DFT results

formula; symmetry; case; functional; remark; result
orthorhombic LaYIrGa; No. 38; (010)-oriented surface, 4.2 Å slab; r²SCAN+SOC; -; average DOS within approximately ±0.2 eV of the Fermi level 0.795 states/eV per atom
trigonal CoCuAl4; No. 156; neutral missing Al atom (v(Al)) (next to 12 Al), 24 atoms/cell; LDA; doubtful; cell spin magnetic moment 2.138 μ_B
monoclinic Hf5Te6Se2; No. 12; -; MACE-MPA-0 (machine-learned potential); -; atomic volume 28 Å³/atom
tetragonal MgSc2In; No. 123; Hg incorporated on the In sublattice (Hg(In)), 1 out of 8; MS-B86bl; doubtful: the average over energy may be far from the value at the Fermi level itself, and can even change the other way; average DOS within approximately ±0.4 eV of the Fermi level 0.817 states/eV per atom
orthorhombic TaCuZn2; No. 65; -; r²SCAN+rVV10; -; calculated bandgap energy 0.0 eV
tetragonal FeAuZn; No. 129; (101)-oriented surface, 11.3 Å slab; r²SCAN; -; net magnetization 0.9 Bohr magnetons per atom
tetragonal MgRu2Ge2; No. 139; (100)-oriented surface, 6.3 Å slab; GGA-PBEsol; -; surface energy per unit area 1.9 J/m²
trigonal Sn2TeS6; No. 162; -; rev-vdW-DF2; doubtful: it includes the strain energy of another functional's geometry; formation energy -0.4 eV/atom
BaCa2ZnSe4; Cmcm; -; r²SCANh; -; "calculated width of the largest electronic gap close to EF 2.722 eV; calculated energy gap between occupied and unoccupied states 2.722 eV"
HfTe2; R-3m; sheet, 2 layers; r²SCAN+D3(BJ); -; cleaving energy 0.3 J/m²
tetragonal PdCrO4; No. 109; (110)-oriented surface, 4.5 Å slab; r²SCAN+rVV10; -; largest local spin magnetic moment μ_spin 0.000 μ_B
rhombohedral BaCa3Sr4Cd8; No. 160; -; r²SCAN; doubtful; average DOS within approximately ±0.4 eV of the Fermi level 0.770 states/eV per atom